Calculated properties

| Crystal | Space group | Case | Method | Remark | Result |
|---|---|---|---|---|---|
| wurtzite ZnO | P63mc | Cu on Zn's site next to Li on Zn's site, charge 0, spin 1, about Cs symmetry, nucleus: Cu with 4 O at 1.85 to 1.92 Å, part of the defect and with the most spin | HSE06 hybrid DFT | transition-metal guests' couplings missed their lab check; the orbital term is left out, and may be large | axial hyperfine parameter b of copper-63 (A∥ = a_iso + 2b) -42.2 MHz |
| Si₂Ge-back-bonded Ge dangling bond near the interface of SiO2 with strain-free Si0.25Ge0.75(001) | - | 0.9 Å into the Si0.25Ge0.75 from interface 1, total charge 0, reaction: Ge• + H2 → Ge-H + H | LC-ωPBE | one path at one site in one model; the same calculation in HSE06 missed its lab check | asymptotic reaction energy (separated reactants to separated products) 1.13 eV |
| oxygen-deficient ferroelectric o-phase Hf0.5Zr0.5O2 (Pca2_1), uncompensated, O-site vacancy fraction 3.12% | - | (001) thin film, in-plane biaxial strain -2%, one Hf16Zr16O62 quasirandom supercell, homogeneous ferroelectric switching with the path passing through the tetragonal polymorph | r2SCAN+rVV10 | this method missed its lab check; real films switch at far lower fields | intrinsic E_c from the steepest slope of the path (forward) 16.0 MV/cm; E_c (intrinsic, max. path slope, backward) 15.1 MV/cm |
| reaction Al(CH3CH(CH2)CH3)(dmap)* → Al(CH3CH(CH2)CH3)* + dmap* on Al/Cu-terminated θ-CuAl2(101) | - | dmap: 1-dimethylamino-2-propoxide | rev-vdW-DF2 | this method puts whole depositions too far uphill | reaction energy relative to isolated adsorbed species, without coadsorbate interactions 0.44 eV |
| a-InZnO (In:Zn = 5:1) | - | O atom (bonded to 4 In; 3.90 Å from the defect) at an O vacancy (charge 0; the missing O was bonded to 3 In; nearest metals In at 1.7 Å, In at 1.8 Å, In at 2.1 Å, In at 3.5 Å and In at 3.8 Å) | r2SCAN meta-GGA | not checked against measurements; a learned potential made the glass; it may ionize in a larger cell; with the core hole its sign may differ | O 1s BE shift (initial state only) vs. mean O BE of the defect-free film 0.00 eV; O 1s binding energy shift without final-state effects, relative to the same atom in the absence of the defect -0.01 eV |
| interstitial O near the interface of amorphous HfO2 on amorphous In2O3 | - | 1.0 Å into the amorphous In2O3 from interface 1, bonded to 1 Hf + 2 In at charge +2, bonded to 2 Hf + 2 In at charge -2 | HSE06 hybrid DFT | one site in one model; a metastable level; the glass itself may hold the carrier; the defect moves or rebonds away from this site; not converged with the cell's size; its depth differs with its charge; this method missed its lab check; includes rebonding | vertical defect level above the valence band edge of amorphous In2O3, charge state -1 to -2 2.79 eV; relaxation energy after the vertical transition from charge -1 to -2 1.53 eV; vertical defect level above the valence band edge of amorphous In2O3, charge state -2 to -1 0.09 eV; relaxation energy after the vertical transition from charge -2 to -1 1.17 eV; 1D configuration coordinate offset ΔQ, charge states -1/-2 8.8 amu^½ Å |
| clean GaAs(110) | - | reaction PH3(g) → PH2* + H* (dissociative adsorption; PH2 goes to the Ga atom and H to the N atom) at two bonded surface atoms (bare Ga and bare N), 1.35 nm² cell | r2SCAN+rVV10 | not checked against measurements | adsorption energy before reaction (negative if bound) -0.84 eV; E(product) − E(separated reactants) -1.63 eV; reaction energy ΔE, separated reactants → product, at the most favorable site found -2.00 eV |
| Bi_Zr substitutional defect in amorphous ZrB2 | - | averaged over the different sites | RPBE on r2SCAN geometries | not checked against measurements; a learned potential made the glass; sites were chosen for an easy hop of the host's atom | E_bind to an adjacent Zr vacancy (> 0 for attraction) 0.46 eV; barrier to jump into a neighbouring Zr vacancy 0.96 eV; vacancy-assisted diffusion activation energy measured from the Zr self-diffusion value (difference of migration barriers, less the binding to the vacancy) -0.97 eV |
| one O2 molecule on free-standing pristine monolayer InSe | - | - | rev-vdW-DF2 on r2SCAN+rVV10 geometries | r2SCAN+rVV10 missed its lab check on the few such cases measured; the molecule can also react with the sheet | energy of physisorption (negative if energetically favourable) -0.079 eV |
| unpassivated germanium (100) in the p(2×2) tilted-dimer structure | - | C atom (bonded to 3 H and C) of intact adsorbed BuSH, adsorbate coverage of 0.78 per nm² | r2SCAN ΔSCF on r2SCAN+rVV10 geometries | not checked against measurements | core-level C 1s binding-energy shift (relative to C bonded to 3 H and C in gaseous BuSH) -1.03 eV; initial-state part of the C 1s shift (relative to C bonded to 3 H and C in gaseous BuSH) 0.73 eV; final-state (screening) part of the C 1s shift (relative to C bonded to 3 H and C in gaseous BuSH) -1.76 eV |
| unfunctionalized NiAl(110) | - | ordered monolayer of the phosphonic acid C12H27O3P (R-PO(OH)2 → RPO3* + H2, R = dodecyl), surface density 3.46 molecules per nm², 2 in each cell | rev-vdW-DF2 | not checked against measurements | work function Φ of the uncoated substrate 4.92 eV |
| aqueous [Ga(C3H4N2)2(OH)(H2O)3]²⁺ ion | - | octahedral, singlet, ligand bound by 2 ring N, protonated at ring N ×2; ligand, in any protonation state: imidazole | ωB97M-V/SMD//B3LYP-D4 with 12 explicit outer waters | - | total IAO charge on the outer water molecules 0.43 e |
| cubic BAs | F-43m | vacancy of As, net spin 1 μB at charge 0 and 0 μB at charge -1 | HSE06 hybrid DFT | the same atoms are lower as another defect; the spin is unsure; may be a broken-symmetry spin state; such energies were too low in their lab check | vertical transition energy for radiative electron capture, initial charge state 0 0.66 eV; optical ionization energy (vertical) for electron detrapping from charge -1 0.79 eV; E_em^vert (h⁺ capture, initial q = -1) 1.04 eV; vertical hole photoionization energy of the defect in charge state 0 1.16 eV |
| β-Si3N4 | - | C–vacancy complex (C_Si–Va_N), 3-coordinate N site, mean N–Si bond length 1.73 Å, spin-only moments 0 μB (charge +3) and 1 μB (charge +2) | HSE06 hybrid DFT | one charge is never the lowest (negative U) | mass-weighted lattice relaxation ΔQ between the +3 and +2 charge states 4.23 amu^½ Å; maximum displacement of any atom between the q = +3 and q = +2 geometries 0.54 Å |
| F-transfer step from adsorbed BHF2 to the Pt(111) surface, BHF2* → BHF* + F* | - | - | harmonic transition-state theory on r2SCAN+rVV10//rev-vdW-DF2 | the same calculation in rev-vdW-DF2 missed its lab check on barriers; only an estimate, as no saddle converged; further bonds break past the saddle | 200 °C forward rate constant, log10(k/s⁻¹) 1.0; 300 °C forward rate constant, log10(k/s⁻¹) 3.0; 400 °C forward rate constant, log10(k/s⁻¹) 4.4; log10 of the reaction probability per incident gas molecule at 300 °C -10.3 |
| scission of chemisorbed Ti(CH2) into adsorbed Ti and adsorbed CH2 on Si/Ti-terminated Ti5Si3(0001) | - | - | optB88-vdW//rev-vdW-DF2 | the same calculation in rev-vdW-DF2 missed its lab check; the program warned about an electronic state; the saddle has no imaginary mode on a rigid slab | energy barrier for the surface reaction from the adsorbed initial state 0.03 eV |